Relaxed structures from a DFT study of the reaction O-Ge(OMe)3* + Se(SiMe3)2 → O-Ge(OMe)2(Se(SiMe3))* + SiMe3(OMe) (ligand swap with a co-reactant; following O-H* + Ge(OMe)4 → O-Ge(OMe)3* + MeOH; the grafted Ge is bonded to one O of the surface) on α-cristobalite SiO2(101) with 4.9 single silanols per nm²

They can include metastable forms, forms that only their symmetry keeps from distorting, and reference structures, such as a clean host or a free molecule. Many lattices were held, and may come from another functional. Learned potentials proposed many of the starting structures, and made any amorphous part.

A slab (9 C, 1 Ge, 42 H, 67 O, 1 Se and 34 Si atoms), relaxed in r2SCAN+rVV10 with the first 40 atoms held:
154
Lattice="12.8567 0 0 -2.0524 12.6918 0 0 0 30" pbc="T T F"
H 7.08 2.814 6
H 3.353 5.987 6
H -0.375 9.16 6
H 8.755 12.333 6
H 1.73 0.184 6.474
H 10.859 3.357 6.474
H 7.132 6.53 6.474
H 3.405 9.703 6.474
O 5.86 1.102 7.332
O 2.133 4.275 7.332
O 11.262 7.448 7.332
O 7.535 10.621 7.332
Si 6.589 2.542 7.355
Si 2.862 5.715 7.355
Si -0.866 8.888 7.355
Si 8.264 12.061 7.355
Si 2.254 0.295 7.843
O 9.267 0.518 7.774
Si 11.383 3.467 7.843
O 5.539 3.691 7.774
Si 7.656 6.64 7.843
O 1.812 6.864 7.774
Si 3.929 9.813 7.843
O 10.941 10.037 7.774
O 0 2.816 7.898
O 9.129 5.989 7.898
O 5.402 9.162 7.898
O 1.675 12.335 7.898
Si 5.232 0.017 8.345
O 2.383 1.84 8.29
Si 1.505 3.19 8.345
O 11.512 5.013 8.29
Si 10.634 6.363 8.345
O 7.785 8.186 8.29
Si 6.907 9.536 8.345
O 4.058 11.358 8.29
O 7.806 2.577 8.414
O 4.078 5.75 8.414
O 0.351 8.923 8.414
O 9.481 12.096 8.414
Si 9.109 1.722 8.848
Si 10.776 11.238 8.848
O 10.409 2.679 8.864
Si 5.379 4.891 8.85
O 6.679 5.85 8.865
Si 1.651 8.067 8.858
O 2.956 9.019 8.866
O -0.773 12.188 8.868
O 5.236 0.641 9.834
O 1.538 3.829 9.826
O 10.676 7.012 9.819
O 6.914 10.166 9.831
O 8.94 1.151 10.349
O 5.203 4.285 10.338
O 10.521 10.662 10.334
O 1.461 7.515 10.368
O 0.122 2.13 11.233
O 9.193 5.346 11.201
Si 9.994 6.753 11.249
Si 4.591 0.396 11.295
Si 0.885 3.56 11.273
O 5.461 8.541 11.299
Si 6.266 9.944 11.289
O 1.772 11.662 11.288
O 3.579 1.605 11.646
O -0.157 4.751 11.61
O 8.973 7.957 11.582
O 5.283 11.176 11.633
Si 11.066 10.835 11.847
Si 9.443 1.385 11.871
Si 5.683 4.515 11.867
Si 1.93 7.694 11.911
O -0.327 10.181 11.961
O 10.901 0.751 12.128
O 7.158 3.907 12.135
O 3.403 7.073 12.136
O 9.568 2.953 12.238
O 5.799 6.088 12.199
O -1.647 12.39 12.257
O 5.781 0.448 12.395
Si 12.459 1.093 12.373
O 2.037 3.587 12.406
Si 8.702 4.31 12.351
O 11.145 6.747 12.387
Si 4.949 7.449 12.39
O 2.033 9.245 12.359
O 7.447 9.954 12.396
Si 1.174 10.619 12.387
Si -0.39 5.882 12.748
Si 8.754 9.071 12.735
O 8.377 0.645 12.832
Si 3.365 2.741 12.788
O 4.642 3.742 12.832
O 0.883 6.873 12.837
O 10.035 10.056 12.831
Si 5.071 12.316 12.758
O -0.169 1.775 13.836
O 8.929 5.008 13.812
O 1.191 11.353 13.817
O 5.148 8.025 13.895
H 9.842 4.978 14.139
H 0.714 1.664 14.219
O 3.05 2.097 14.238
O -0.754 5.163 14.168
H 8.71 7.413 14.244
H 6.057 8.201 14.172
O 8.426 8.333 14.153
O 4.908 11.622 14.208
H -0.374 4.289 14.323
H 6.637 2.153 14.528
H 11.45 8.664 14.458
H 1.69 11.042 14.605
H 3.706 1.506 14.654
H 0.22 9.034 15.028
H 10.309 11.474 15.079
C -0.769 8.693 15.348
H 3.57 9.053 15.423
H -0.865 11.917 15.391
O 5.265 0.916 15.531
C 6.111 2.085 15.487
H 5.457 2.952 15.588
H -0.664 7.673 15.726
Ge 4.037 12.059 15.669
O 2.735 10.91 15.933
C -1.781 11.542 15.858
H 7.039 12.252 15.988
H 6.832 2.074 16.309
C 3.125 9.562 16.282
H 6.563 10.583 16.375
H 9.013 9.125 16.468
H 2.214 9.056 16.604
Si -1.5 9.859 16.613
H 10.742 12.268 16.604
C 6.537 11.62 16.727
O 5.194 12.06 16.979
H 3.83 9.577 17.118
C 9.749 9.175 17.278
H 0.753 6.769 17.669
H 9.865 8.165 17.68
H 7.067 11.686 17.678
H -1.008 6.676 17.819
H 9.35 9.809 18.075
Se -0.002 10.244 18.312
C -0.076 6.767 18.382
H 0.02 5.872 19.008
Si -0.049 8.278 19.486
H 2.411 8.279 19.821
H 10.394 8.249 20.098
C 1.536 8.295 20.476
C 11.341 8.232 20.642
H 1.588 7.42 21.133
H 1.601 9.189 21.101
H 11.363 7.322 21.252
H 11.352 9.093 21.316

A slab (9 C, 1 Ge, 42 H, 67 O, 1 Se and 34 Si atoms), relaxed in r2SCAN+rVV10 with the first 40 atoms held:
154
Lattice="12.8567 0 0 -2.0524 12.6918 0 0 0 30" pbc="T T F"
H 7.08 2.814 6
H 3.353 5.987 6
H -0.375 9.16 6
H 8.755 12.333 6
H 1.73 0.184 6.474
H 10.859 3.357 6.474
H 7.132 6.53 6.474
H 3.405 9.703 6.474
O 5.86 1.102 7.332
O 2.133 4.275 7.332
O 11.262 7.448 7.332
O 7.535 10.621 7.332
Si 6.589 2.542 7.355
Si 2.862 5.715 7.355
Si -0.866 8.888 7.355
Si 8.264 12.061 7.355
Si 2.254 0.294 7.843
O 9.266 0.518 7.774
Si 11.383 3.467 7.843
O 5.539 3.691 7.774
Si 7.656 6.64 7.843
O 1.812 6.864 7.774
Si 3.929 9.813 7.843
O 10.942 10.037 7.774
O 0 2.816 7.898
O 9.129 5.989 7.898
O 5.402 9.162 7.898
O 1.675 12.335 7.898
Si 5.232 0.017 8.345
O 2.383 1.84 8.29
Si 1.505 3.19 8.345
O 11.512 5.013 8.29
Si 10.634 6.363 8.345
O 7.785 8.186 8.29
Si 6.907 9.536 8.345
O 4.058 11.358 8.29
O 7.806 2.577 8.414
O 4.078 5.75 8.414
O 0.351 8.923 8.414
O 9.48 12.096 8.414
Si 9.11 1.721 8.849
Si 10.775 11.238 8.847
O 10.408 2.68 8.865
Si 5.379 4.891 8.851
O 6.679 5.85 8.866
Si 1.651 8.067 8.858
O 2.957 9.02 8.867
O -0.773 12.188 8.869
O 5.238 0.643 9.834
O 1.539 3.83 9.826
O 10.672 7.013 9.819
O 6.914 10.17 9.83
O 8.952 1.144 10.35
O 5.204 4.287 10.339
O 10.515 10.656 10.33
O 1.464 7.515 10.367
O 0.12 2.139 11.244
O 9.187 5.362 11.216
Si 4.594 0.401 11.296
Si 0.885 3.566 11.273
Si 9.995 6.765 11.254
O 5.477 8.547 11.312
Si 6.274 9.954 11.293
O 1.778 11.666 11.29
O 3.581 1.609 11.647
O -0.155 4.759 11.606
O 8.985 7.976 11.592
O 5.286 11.182 11.636
Si 11.071 10.837 11.837
Si 9.452 1.388 11.871
Si 5.686 4.517 11.868
Si 1.94 7.696 11.908
O -0.322 10.178 11.939
O 10.908 0.755 12.149
O 7.159 3.905 12.138
O 3.413 7.079 12.133
O 9.575 2.959 12.224
O 5.806 6.089 12.201
O -1.633 12.393 12.234
O 5.783 0.455 12.397
Si 12.469 1.09 12.379
O 2.038 3.596 12.407
Si 8.703 4.311 12.356
O 11.152 6.758 12.385
Si 4.959 7.452 12.396
O 2.037 9.246 12.357
O 7.46 9.978 12.393
Si 1.174 10.619 12.381
Si -0.384 5.892 12.741
Si 8.762 9.092 12.745
O 8.381 0.654 12.832
Si 3.366 2.748 12.786
O 4.643 3.747 12.833
O 0.897 6.871 12.837
O 10.048 10.073 12.84
Si 5.075 12.325 12.759
O 8.932 4.986 13.826
O 1.175 11.348 13.813
O -0.132 1.741 13.852
O 5.15 8.02 13.905
H 0.777 1.679 14.184
O 3.039 2.106 14.237
H 9.842 4.941 14.156
O -0.756 5.183 14.165
H 6.058 8.197 14.187
O 8.414 8.365 14.161
O 4.91 11.634 14.211
H 8.748 7.47 14.295
H -0.314 4.352 14.375
H -1.201 9.117 14.399
H 6.617 2.176 14.545
H 1.678 11.036 14.595
H 3.686 1.506 14.653
H 0.405 8.763 15.046
C -0.667 8.672 15.243
H -0.908 7.606 15.266
O 5.257 0.924 15.544
C 6.091 2.103 15.503
H 3.564 9.05 15.45
H 5.427 2.962 15.603
Ge 4.041 12.073 15.671
H 1.156 6.545 15.862
O 2.74 10.92 15.937
H -1.225 11.809 15.872
H 7.014 11.984 15.938
H 6.81 2.098 16.325
C 3.136 9.577 16.308
H 9.292 9.779 16.293
H 6.44 10.438 16.606
H 0.346 11.507 16.63
H 1.477 5.012 16.681
H 10.963 6.172 16.666
H 2.235 9.075 16.662
C -0.73 11.352 16.737
C 1.394 6.095 16.828
Si -1.162 9.539 16.819
C 6.496 11.517 16.781
O 5.193 12.086 16.983
H 2.376 6.46 17.142
C 9.861 9.347 17.123
H 3.856 9.608 17.13
H 9.569 8.297 17.216
H 11.368 4.688 17.53
C 11.299 5.777 17.628
H -1.062 11.877 17.638
H 7.058 11.699 17.697
H 9.577 9.856 18.049
Si 0.107 6.462 18.137
H 10.537 6.002 18.379
Se 0.006 8.704 18.616
H 0.765 4.6 19.621
C 0.637 5.679 19.747
H 1.589 6.092 20.09
H -0.103 5.847 20.533

A slab (3 C, 1 Ge, 24 H, 67 O and 32 Si atoms), relaxed in r2SCAN+rVV10 with the first 40 atoms held:
127
Lattice="12.8567 0 0 -2.0524 12.6918 0 0 0 30" pbc="T T F"
H 7.08 2.814 6
H 3.353 5.987 6
H -0.375 9.16 6
H 8.755 12.333 6
H 1.73 0.184 6.474
H 10.859 3.357 6.474
H 7.132 6.53 6.474
H 3.405 9.703 6.474
O 5.86 1.102 7.332
O 2.133 4.275 7.332
O 11.262 7.448 7.332
O 7.535 10.621 7.332
Si 6.589 2.542 7.355
Si 2.862 5.715 7.355
Si -0.866 8.888 7.355
Si 8.264 12.061 7.355
Si 2.254 0.294 7.843
O 9.266 0.518 7.774
Si 11.383 3.467 7.843
O 5.539 3.691 7.774
Si 7.656 6.64 7.843
O 1.812 6.864 7.774
Si 3.929 9.813 7.843
O 10.942 10.037 7.774
O 0 2.816 7.898
O 9.129 5.989 7.898
O 5.402 9.162 7.898
O 1.675 12.335 7.898
Si 5.232 0.017 8.345
O 2.383 1.84 8.29
Si 1.505 3.19 8.345
O 11.512 5.013 8.29
Si 10.634 6.363 8.345
O 7.785 8.186 8.29
Si 6.907 9.536 8.345
O 4.058 11.358 8.29
O 7.806 2.577 8.414
O 4.078 5.75 8.414
O 0.351 8.923 8.414
O 9.48 12.096 8.414
Si 9.109 1.721 8.848
Si 5.379 4.892 8.849
Si 10.776 11.237 8.849
O 10.409 2.679 8.866
O 6.68 5.85 8.865
Si 1.651 8.065 8.857
O 2.955 9.02 8.866
O -0.773 12.188 8.869
O 5.236 0.642 9.835
O 1.547 3.831 9.825
O 10.674 7.016 9.818
O 6.911 10.169 9.833
O 8.946 1.146 10.35
O 5.205 4.293 10.339
O 10.522 10.661 10.335
O 1.459 7.494 10.357
O 0.133 2.131 11.232
O 9.2 5.355 11.208
Si 4.6 0.409 11.3
Si 0.891 3.563 11.269
Si 10.003 6.762 11.255
O 5.48 8.544 11.318
Si 6.283 9.946 11.301
O 1.788 11.674 11.319
O -0.151 4.753 11.602
O 8.987 7.965 11.603
O 3.589 1.619 11.652
O 5.294 11.173 11.662
Si 11.08 10.832 11.845
Si 9.459 1.386 11.867
Si 5.696 4.526 11.864
Si 1.946 7.678 11.894
O -0.311 10.179 11.942
O 10.916 0.752 12.13
O 7.167 3.904 12.128
O 3.417 7.051 12.108
O 9.581 2.956 12.225
O 5.82 6.095 12.207
O -1.627 12.39 12.246
Si 8.711 4.31 12.348
O 2.059 9.234 12.311
O 5.799 0.471 12.391
Si 12.475 1.088 12.369
O 2.039 3.594 12.407
O 11.159 6.751 12.387
Si 4.953 7.448 12.399
O 7.473 9.968 12.398
Si 1.189 10.596 12.382
Si -0.378 5.884 12.741
O 8.395 0.651 12.837
Si 3.376 2.761 12.787
O 4.652 3.759 12.832
O 0.897 6.873 12.834
Si 8.777 9.084 12.756
O 10.063 10.061 12.844
Si 5.083 12.333 12.762
O -0.143 1.759 13.837
O 8.932 4.988 13.819
O 5.107 8.017 13.908
O 1.183 11.253 13.852
H 9.848 4.968 14.139
H 0.76 1.692 14.181
O 3.072 2.127 14.245
O -0.741 5.165 14.161
H 6.001 8.23 14.205
O 8.442 8.361 14.178
O 4.887 11.667 14.228
H -0.347 4.3 14.324
H 8.722 7.443 14.277
H 6.725 2.308 14.458
H 1.806 10.986 14.557
H 3.781 1.616 14.681
C 6.216 2.279 15.426
O 5.36 1.116 15.52
H 5.571 3.153 15.508
Ge 4.094 12.238 15.671
O 2.821 11.057 15.973
H 6.894 11.428 16.073
H 6.95 2.283 16.236
H 1.288 12.111 16.932
C 6.321 11.401 17.003
O 5.244 12.35 16.982
C 1.974 11.279 17.115
H 5.95 10.384 17.167
H 1.401 10.364 17.266
H 6.969 11.683 17.834
H 2.569 11.483 18.009

A slab (5 C, 1 Ge, 30 H, 66 O, 1 Se and 33 Si atoms), relaxed in r2SCAN+rVV10 with the first 40 atoms held:
136
Lattice="12.8567 0 0 -2.0524 12.6918 0 0 0 30" pbc="T T F"
H 7.08 2.814 6
H 3.353 5.987 6
H -0.375 9.16 6
H 8.755 12.333 6
H 1.73 0.184 6.474
H 10.859 3.357 6.474
H 7.132 6.53 6.474
H 3.405 9.703 6.474
O 5.86 1.102 7.332
O 2.133 4.275 7.332
O 11.262 7.448 7.332
O 7.535 10.621 7.332
Si 6.589 2.542 7.355
Si 2.862 5.715 7.355
Si -0.866 8.888 7.355
Si 8.264 12.061 7.355
Si 2.254 0.295 7.843
O 9.267 0.518 7.774
Si 11.383 3.467 7.843
O 5.539 3.691 7.774
Si 7.656 6.64 7.843
O 1.812 6.864 7.774
Si 3.929 9.813 7.843
O 10.941 10.037 7.774
O 0 2.816 7.898
O 9.129 5.989 7.898
O 5.402 9.162 7.898
O 1.675 12.335 7.898
Si 5.232 0.017 8.345
O 2.383 1.84 8.29
Si 1.505 3.19 8.345
O 11.512 5.013 8.29
Si 10.634 6.363 8.345
O 7.785 8.186 8.29
Si 6.907 9.536 8.345
O 4.058 11.358 8.29
O 7.806 2.577 8.414
O 4.078 5.75 8.414
O 0.351 8.923 8.414
O 9.481 12.096 8.414
Si 9.111 1.722 8.846
Si 5.379 4.891 8.849
Si 10.775 11.236 8.85
O 10.408 2.681 8.863
O 6.679 5.85 8.865
Si 1.651 8.067 8.859
O 2.956 9.02 8.865
O -0.774 12.187 8.868
O 5.235 0.638 9.836
O 1.537 3.828 9.826
O 10.679 7.014 9.817
O 6.901 10.173 9.831
O 8.961 1.146 10.347
O 5.203 4.285 10.336
O 10.511 10.654 10.331
O 1.468 7.514 10.368
O 9.183 5.362 11.196
Si 9.993 6.764 11.247
Si 4.597 0.405 11.301
O 0.127 2.134 11.252
Si 0.883 3.567 11.272
O 5.465 8.556 11.316
Si 6.274 9.957 11.301
O 1.788 11.669 11.324
O 3.581 1.617 11.638
O -0.156 4.761 11.601
O 8.977 7.969 11.58
O 5.296 11.189 11.67
Si 11.071 10.818 11.84
Si 9.459 1.403 11.865
Si 5.686 4.52 11.863
Si 1.939 7.7 11.91
O -0.317 10.172 11.924
O 7.159 3.906 12.13
O 3.41 7.075 12.139
O 10.909 0.764 12.162
O 9.584 2.974 12.215
O 5.806 6.094 12.191
O -1.644 12.378 12.239
Si 8.702 4.32 12.343
O 5.787 0.47 12.398
Si 12.475 1.082 12.382
O 2.037 3.603 12.404
O 11.143 6.749 12.386
Si 4.956 7.453 12.397
O 2.045 9.25 12.353
O 7.469 9.966 12.391
Si 1.167 10.614 12.4
Si -0.388 5.891 12.74
Si 8.767 9.073 12.747
O 8.38 0.685 12.824
Si 3.365 2.753 12.779
O 4.641 3.754 12.829
O 0.883 6.884 12.835
O 10.059 10.041 12.841
Si 5.079 12.348 12.777
O 8.925 5.005 13.81
O -0.118 1.726 13.86
O 5.156 8.014 13.907
O 1.086 11.292 13.851
H 9.833 4.958 14.146
H 0.801 1.68 14.171
O 3.036 2.105 14.226
O -0.749 5.173 14.161
H 8.704 7.4 14.233
H 6.064 8.194 14.187
O 8.421 8.321 14.152
O 4.942 11.699 14.248
H -0.312 4.334 14.349
H 6.619 2.392 14.541
H 7.582 11.532 14.5
H 3.712 1.537 14.648
H 1.732 11.195 14.585
H 8.938 1.891 14.977
H 9.235 11.854 15.038
H 3.745 9.344 15.309
O 5.302 1.036 15.442
H 10.626 2.095 15.447
C 8.229 11.58 15.377
C 6.036 2.271 15.46
H 5.307 3.081 15.518
Ge 4.146 12.222 15.738
C 9.625 1.855 15.825
H 8.28 10.583 15.822
O 2.777 11.11 15.925
H 2.128 9.176 16.036
C 3.078 9.71 16.094
H 6.699 2.32 16.329
H 9.33 2.621 16.546
Si 9.697 0.16 16.59
H 3.528 9.536 17.076
Se 5.579 12.253 17.534
H 11.777 0.446 17.852
C 10.752 0.174 18.128
H 8.732 11.883 18.604
H 10.399 0.903 18.862

A slab (5 C, 1 Ge, 30 H, 66 O, 1 Se and 33 Si atoms), relaxed in r2SCAN+rVV10 with the first 40 atoms held:
136
Lattice="12.8567 0 0 -2.0524 12.6918 0 0 0 30" pbc="T T F"
H 7.08 2.814 6
H 3.353 5.987 6
H -0.375 9.16 6
H 8.755 12.333 6
H 1.73 0.184 6.474
H 10.859 3.357 6.474
H 7.132 6.53 6.474
H 3.405 9.703 6.474
O 5.86 1.102 7.332
O 2.133 4.275 7.332
O 11.262 7.448 7.332
O 7.535 10.621 7.332
Si 6.589 2.542 7.355
Si 2.862 5.715 7.355
Si -0.866 8.888 7.355
Si 8.264 12.061 7.355
Si 2.254 0.295 7.843
O 9.267 0.518 7.774
Si 11.383 3.467 7.843
O 5.539 3.691 7.774
Si 7.656 6.64 7.843
O 1.812 6.864 7.774
Si 3.929 9.813 7.843
O 10.941 10.037 7.774
O 0 2.816 7.898
O 9.129 5.989 7.898
O 5.402 9.162 7.898
O 1.675 12.335 7.898
Si 5.232 0.017 8.345
O 2.383 1.84 8.29
Si 1.505 3.19 8.345
O 11.512 5.013 8.29
Si 10.634 6.363 8.345
O 7.785 8.186 8.29
Si 6.907 9.536 8.345
O 4.058 11.358 8.29
O 7.806 2.577 8.414
O 4.078 5.75 8.414
O 0.351 8.923 8.414
O 9.481 12.096 8.414
Si 9.11 1.722 8.848
Si 5.379 4.891 8.847
Si 10.774 11.237 8.848
O 10.409 2.68 8.864
O 6.679 5.85 8.865
Si 1.65 8.066 8.858
O 2.956 9.019 8.865
O -0.773 12.186 8.869
O 5.239 0.629 9.841
O 1.543 3.829 9.825
O 10.694 7.014 9.815
O 6.906 10.165 9.837
O 5.205 4.281 10.332
O 10.503 10.66 10.33
O 8.949 1.153 10.351
O 1.457 7.51 10.365
O 0.144 2.116 11.236
O 9.202 5.346 11.18
Si 10.008 6.75 11.24
Si 4.615 0.395 11.313
Si 0.893 3.553 11.27
O 5.462 8.548 11.311
Si 6.284 9.941 11.31
O 1.812 11.657 11.345
O -0.155 4.739 11.604
O 8.986 7.953 11.563
O 3.6 1.606 11.658
O 5.315 11.171 11.701
Si 11.075 10.817 11.835
Si 9.463 1.396 11.868
Si 5.695 4.518 11.856
Si 1.933 7.686 11.907
O -0.314 10.165 11.895
O 10.917 0.756 12.13
O 7.169 3.906 12.12
O 3.406 7.058 12.118
O 9.59 2.966 12.23
O 5.816 6.091 12.184
Si 8.713 4.315 12.335
O -1.637 12.371 12.252
O 5.808 0.457 12.408
Si 12.479 1.077 12.373
O 2.045 3.589 12.402
O 11.151 6.738 12.384
Si 4.948 7.44 12.382
O 2.041 9.233 12.359
O 7.475 9.929 12.408
Si 1.162 10.598 12.399
Si -0.385 5.871 12.74
Si 8.789 9.048 12.739
O 8.4 0.672 12.84
Si 3.378 2.752 12.788
O 4.651 3.757 12.826
O 0.887 6.863 12.836
O 10.069 10.031 12.836
Si 5.098 12.337 12.799
O -0.136 1.748 13.841
O 8.934 5.023 13.794
O 5.134 7.994 13.899
O 1.03 11.248 13.858
H 9.845 4.982 14.126
O 8.494 8.276 14.144
H 0.765 1.674 14.19
O 3.066 2.127 14.246
O -0.753 5.153 14.159
H 8.737 7.34 14.177
H 6.046 8.108 14.198
H -0.364 4.284 14.321
O 4.948 11.7 14.28
H 6.788 2.329 14.448
H 7.609 11.757 14.539
H 1.708 11.259 14.567
H 3.771 1.612 14.689
H 9.109 11.142 15.245
H 5.489 3.177 15.312
H 3.559 9.401 15.29
O 5.369 1.139 15.433
C 6.175 2.33 15.355
C 8.23 11.77 15.436
H 10.633 0.102 15.593
Ge 4.151 12.296 15.746
H 5.903 9.406 15.87
O 2.74 11.233 15.919
C 2.979 9.827 16.115
H 6.818 2.425 16.233
H 2.001 9.345 16.152
H 7.457 8.719 16.364
C 6.655 9.402 16.662
Si 7.336 11.109 16.92
H 3.499 9.656 17.062
H 6.186 9.024 17.574
Se 5.554 12.485 17.556
H 9.289 10.564 18.294
C 8.408 11.199 18.442
H 8.76 12.217 18.628
H 7.885 10.846 19.334

A slab (5 C, 1 Ge, 30 H, 66 O, 1 Se and 33 Si atoms), relaxed in r2SCAN+rVV10 with the first 40 atoms held:
136
Lattice="12.8567 0 0 -2.0524 12.6918 0 0 0 30" pbc="T T F"
H 7.08 2.814 6
H 3.353 5.987 6
H -0.375 9.16 6
H 8.755 12.333 6
H 1.73 0.184 6.474
H 10.859 3.357 6.474
H 7.132 6.53 6.474
H 3.405 9.703 6.474
O 5.86 1.102 7.332
O 2.133 4.275 7.332
O 11.262 7.448 7.332
O 7.535 10.621 7.332
Si 6.589 2.542 7.355
Si 2.862 5.715 7.355
Si -0.866 8.888 7.355
Si 8.264 12.061 7.355
Si 2.254 0.295 7.843
O 9.267 0.518 7.774
Si 11.383 3.467 7.843
O 5.539 3.691 7.774
Si 7.656 6.64 7.843
O 1.812 6.864 7.774
Si 3.929 9.813 7.843
O 10.941 10.037 7.774
O 0 2.816 7.898
O 9.129 5.989 7.898
O 5.402 9.162 7.898
O 1.675 12.335 7.898
Si 5.232 0.017 8.345
O 2.383 1.84 8.29
Si 1.505 3.19 8.345
O 11.512 5.013 8.29
Si 10.634 6.363 8.345
O 7.785 8.186 8.29
Si 6.907 9.536 8.345
O 4.058 11.358 8.29
O 7.806 2.577 8.414
O 4.078 5.75 8.414
O 0.351 8.923 8.414
O 9.481 12.096 8.414
Si 9.11 1.722 8.848
Si 5.38 4.892 8.846
Si 10.777 11.237 8.849
O 10.409 2.679 8.864
O 6.68 5.851 8.864
Si 1.649 8.065 8.856
O 2.955 9.019 8.866
O -0.773 12.189 8.868
O 5.232 0.632 9.838
O 1.545 3.828 9.826
O 10.689 7.019 9.814
O 6.897 10.167 9.839
O 5.207 4.284 10.332
O 10.529 10.66 10.336
O 8.949 1.151 10.351
O 1.447 7.49 10.352
O 0.143 2.121 11.238
O 9.205 5.351 11.183
Si 10.009 6.757 11.243
Si 4.61 0.408 11.312
Si 0.893 3.556 11.271
O 5.461 8.552 11.321
Si 6.281 9.945 11.316
O 1.811 11.668 11.363
O -0.154 4.741 11.605
O 8.987 7.956 11.576
O 3.595 1.618 11.653
O 5.313 11.175 11.717
Si 11.09 10.823 11.846
Si 9.467 1.398 11.866
Si 5.701 4.525 11.853
Si 1.941 7.667 11.886
O -0.3 10.176 11.943
O 10.919 0.753 12.128
O 7.174 3.906 12.114
O 3.41 7.026 12.077
O 9.597 2.968 12.221
O 5.829 6.097 12.182
Si 8.717 4.316 12.332
O 2.068 9.22 12.308
O -1.628 12.38 12.258
O 5.814 0.487 12.393
Si 12.479 1.081 12.374
O 2.041 3.59 12.409
O 11.156 6.744 12.382
Si 4.94 7.435 12.38
O 7.477 9.936 12.408
Si 1.197 10.581 12.409
Si -0.381 5.877 12.739
Si 8.791 9.058 12.746
O 8.405 0.678 12.844
Si 3.382 2.763 12.787
O 4.655 3.768 12.822
O 0.894 6.864 12.83
O 10.072 10.041 12.836
Si 5.093 12.357 12.797
O -0.143 1.751 13.844
O 8.935 5.014 13.796
O 5.073 7.978 13.9
O 1.141 11.185 13.897
H 9.847 4.98 14.125
H 0.759 1.682 14.191
O 3.094 2.133 14.249
O -0.752 5.162 14.159
H 8.735 7.364 14.197
H 5.964 8.144 14.231
O 8.506 8.303 14.163
H -0.353 4.301 14.331
O 4.909 11.744 14.285
H 6.749 2.554 14.385
H 7.649 11.712 14.506
H 1.863 11.113 14.554
H 3.841 1.68 14.693
C 6.229 2.498 15.345
H 9.087 11.003 15.252
O 5.445 1.293 15.427
H 5.536 3.337 15.421
C 8.245 11.685 15.419
H 8.654 12.685 15.588
Ge 4.215 12.436 15.749
H 5.61 9.592 15.814
O 2.852 11.325 15.985
H 6.956 2.55 16.16
H 7.098 8.731 16.252
C 6.379 9.487 16.584
Si 7.267 11.09 16.879
H 1.382 12.486 16.918
H 1.288 10.722 17.147
C 1.965 11.574 17.083
Se 7.73 -0.001 17.503
H 5.895 9.132 17.497
H 2.521 11.659 18.022
H 9.144 10.299 18.244
C 8.337 11.022 18.405
H 8.796 11.99 18.62
H 7.772 10.706 19.286

A slab (5 C, 1 Ge, 30 H, 66 O, 1 Se and 33 Si atoms), relaxed in r2SCAN+rVV10 with the first 40 atoms held:
136
Lattice="12.8567 0 0 -2.0524 12.6918 0 0 0 30" pbc="T T F"
H 7.08 2.814 6
H 3.353 5.987 6
H -0.375 9.16 6
H 8.755 12.333 6
H 1.73 0.184 6.474
H 10.859 3.357 6.474
H 7.132 6.53 6.474
H 3.405 9.703 6.474
O 5.86 1.102 7.332
O 2.133 4.275 7.332
O 11.262 7.448 7.332
O 7.535 10.621 7.332
Si 6.589 2.542 7.355
Si 2.862 5.715 7.355
Si -0.866 8.888 7.355
Si 8.264 12.061 7.355
Si 2.254 0.294 7.843
O 9.266 0.518 7.774
Si 11.383 3.467 7.843
O 5.539 3.691 7.774
Si 7.656 6.64 7.843
O 1.812 6.864 7.774
Si 3.929 9.813 7.843
O 10.942 10.037 7.774
O 0 2.816 7.898
O 9.129 5.989 7.898
O 5.402 9.162 7.898
O 1.675 12.335 7.898
Si 5.232 0.017 8.345
O 2.383 1.84 8.29
Si 1.505 3.19 8.345
O 11.512 5.013 8.29
Si 10.634 6.363 8.345
O 7.785 8.186 8.29
Si 6.907 9.536 8.345
O 4.058 11.358 8.29
O 7.806 2.577 8.414
O 4.078 5.75 8.414
O 0.351 8.923 8.414
O 9.48 12.096 8.414
Si 9.111 1.722 8.846
Si 5.379 4.892 8.85
Si 10.774 11.236 8.848
O 10.408 2.681 8.865
O 6.68 5.85 8.865
Si 1.652 8.067 8.858
O 2.956 9.021 8.866
O -0.774 12.188 8.869
O 5.237 0.638 9.836
O 1.535 3.826 9.827
O 10.68 7.013 9.818
O 6.903 10.174 9.831
O 8.962 1.142 10.346
O 5.204 4.288 10.338
O 10.509 10.648 10.327
O 1.469 7.513 10.367
O 9.19 5.362 11.205
Si 4.603 0.407 11.303
O 0.127 2.14 11.265
Si 0.887 3.571 11.278
Si 9.998 6.765 11.251
O 5.48 8.552 11.322
Si 6.282 9.957 11.303
O 1.795 11.672 11.33
O 3.588 1.62 11.643
O -0.149 4.766 11.611
O 8.983 7.97 11.583
O 5.3 11.183 11.678
Si 11.079 10.815 11.832
Si 9.466 1.396 11.862
Si 5.693 4.52 11.864
Si 1.948 7.701 11.907
O -0.309 10.166 11.91
O 7.165 3.901 12.126
O 3.419 7.073 12.132
O 10.915 0.755 12.159
O 9.592 2.967 12.209
O 5.816 6.091 12.2
O -1.631 12.376 12.223
Si 8.709 4.312 12.344
O 2.057 9.251 12.348
O 5.795 0.472 12.398
Si 12.48 1.074 12.385
O 2.043 3.607 12.407
O 11.148 6.754 12.389
Si 4.963 7.451 12.4
O 7.48 9.972 12.391
Si 1.171 10.609 12.396
Si -0.38 5.902 12.744
Si 8.777 9.078 12.748
O 8.388 0.681 12.826
Si 3.372 2.757 12.782
O 4.65 3.754 12.833
O 0.895 6.89 12.837
O 10.072 10.043 12.841
Si 5.084 12.347 12.78
O 8.928 4.983 13.817
O -0.116 1.694 13.872
O 5.149 8.011 13.912
O 1.073 11.273 13.853
H 0.803 1.653 14.179
O 3.045 2.11 14.23
H 9.835 4.931 14.156
O -0.742 5.199 14.173
H 6.054 8.196 14.198
O 8.429 8.332 14.155
H 8.733 7.42 14.25
O 4.944 11.705 14.255
H -0.248 4.408 14.411
H 6.629 2.408 14.542
H 7.554 11.484 14.53
H 1.726 11.192 14.581
H 3.727 1.552 14.655
H 8.962 1.846 14.975
H 9.212 11.755 15.081
H 3.671 9.327 15.31
O 5.309 1.054 15.443
H 10.651 2.037 15.445
C 8.194 11.517 15.414
C 6.049 2.286 15.463
H 5.323 3.097 15.527
Ge 4.144 12.234 15.74
C 9.646 1.812 15.825
H 8.208 10.522 15.865
O 2.774 11.126 15.931
C 3.076 9.731 16.134
H 2.12 9.208 16.183
H 6.716 2.328 16.33
H 9.357 2.59 16.537
Si 9.689 0.125 16.609
H 3.61 9.591 17.078
Se 5.558 12.267 17.552
H 11.771 0.368 17.878
C 10.737 0.133 18.152
H 8.684 11.849 18.644
H 10.4 0.883 18.872
